Calculated properties

compound	system	theory	remark	result
non-crystalline In-Zn oxide of metal composition In:Zn = 1:2	In atom (bonded to 5 O at 2.11 to 2.25 Å), melt-quench model no. 3, without defects	r2SCAN with semicore states	such values missed their lab check, which had only other elements; a learned potential made the glass	quadrupole coupling C_Q of ¹¹⁵In -179 MHz
amorphous In-Ga-Zn oxide (In:Ga:Zn = 1:1:2)	In atom (with a share of the trapped electrons; neighbours O at 2.07, 2.20, 2.23, 2.35 and 2.40 Å; nearest metal Zn at 3.02 Å; 1.93 Å from the defect) at an O vacancy (charge 0; the missing O was bonded to 2 In, 1 Ga and 1 Zn; nearest metals Ga at 1.6 Å, In at 1.9 Å, Zn at 2.3 Å, In at 2.7 Å and Ga at 3.0 Å)	HSE06 on r2SCAN geometries	such values missed their lab check, which had only other elements; a learned potential made the glass; includes a lasting rearrangement of the glass	quadrupole coupling C_Q of ¹¹⁵In 100 MHz; field-gradient asymmetry η 0.55
amorphous InGaZnO_x (In/Ga/Zn molar ratio 5/1/3)	In atom (bonded to 6 O at 2.02 to 2.55 Å), melt-quench model no. 5, without defects	r2SCAN with semicore states	such values missed their lab check, which had only other elements; a learned potential made the glass	quadrupole coupling C_Q of ¹¹⁵In -221 MHz
non-crystalline In-Zn oxide of metal composition In:Zn = 1:1	In atom (bonded to 4 O; to 5 O without the defect; 2.44 Å from the defect) at an O vacancy holding one H (charge +1; as H on metal; the missing O was bonded to 1 In and 2 Zn; nearest metals Zn at 1.8 Å, Zn at 1.9 Å, In at 2.4 Å, In at 3.4 Å and Zn at 3.5 Å)	r²SCAN	such values missed their lab check, which had only other elements; a learned potential made the glass	quadrupole coupling C_Q of ¹¹⁵In 282 MHz; field-gradient asymmetry η 0.35
amorphous InGaZnO_x (In/Ga/Zn molar ratio 2/1/1)	In atom (bonded to 5 O; 3.98 Å from the defect) at an O vacancy holding one H (charge -1; as H on metal; the missing O was bonded to 1 In, 2 Ga and 1 Zn; nearest metals Ga at 1.6 Å, Ga at 1.6 Å, Zn at 2.1 Å, In at 2.1 Å and In at 3.7 Å)	HSE06 on r2SCAN geometries	such values missed their lab check, which had only other elements; a learned potential made the glass; it may ionize in a larger cell; metals trap two of the electrons, and in HSE06 such forms are almost never as stable as charge +1	quadrupole coupling C_Q of ¹¹⁵In 232 MHz
non-crystalline In-Zn oxide of metal composition In:Zn = 5:1	In atom (neighbours O at 2.02, 2.08, 2.13, 2.14 and 2.27 Å; nearest metal Zn at 3.02 Å; 1.92 Å from the defect) at an O vacancy (charge +2; the missing O was bonded to 3 In; nearest metals In at 1.9 Å, In at 2.1 Å, In at 3.0 Å, In at 3.6 Å and In at 3.7 Å)	r²SCAN	such values missed their lab check, which had only other elements; a learned potential made the glass; includes a lasting rearrangement of the glass	quadrupole coupling C_Q of ¹¹⁵In -199 MHz; field-gradient asymmetry η 0.52
non-crystalline In-Zn oxide of metal composition In:Zn = 2:1	In atom (bonded to 5 O; 2.68 Å from the defect) at interstitial H (charge +1; as a hydroxyl; nearest metals Zn at 2.3 Å, Zn at 2.4 Å, In at 2.7 Å, Zn at 2.9 Å and In at 2.9 Å)	HSE06 on r2SCAN geometries	such values missed their lab check, which had only other elements; a learned potential made the glass	quadrupole coupling C_Q of ¹¹⁵In 125 MHz
amorphous InGaZnO_x (In/Ga/Zn molar ratio 5/1/6)	In atom (with a share of the trapped electrons; neighbours O at 2.08, 2.11 and 2.18 Å; nearest metal In at 2.96 Å; 1.5 Å from the defect) at an O vacancy (charge 0; the missing O was bonded to 3 In; nearest metals In at 1.5 Å, In at 2.2 Å, In at 2.6 Å, In at 3.5 Å and Zn at 3.5 Å)	LAK on r2SCAN geometries	such values missed their lab check, which had only other elements; a learned potential made the glass; includes a lasting rearrangement of the glass; the sign means little, as η is near 1	quadrupole coupling C_Q of ¹¹⁵In -191 MHz; field-gradient asymmetry η 0.91